Simulation summary

Task: estimate the DFT-r2SCAN result for TaCu (Pm-3m) (remark: doubtful).
Answer: mean Fermi velocity 3.352 10⁵ m/s

Q: What does DFT (LDA) give for In2AsP (P4/mmm) (+1.5% shear strain between [001] and [110]) (remark: doubtful)?
A: The mean Fermi velocity is 6.684 10⁵ m/s.

Q: What does DFT-r2SCAN give for NiAs-type titanium monoantimonide (remark: doubtful)?
A: The mean Fermi velocity is 2.001 10⁵ m/s.

Q: What does WC give for LiB (P63/mmc) (remark: doubtful)?
A: The mean Fermi velocity is 5.343 10⁵ m/s.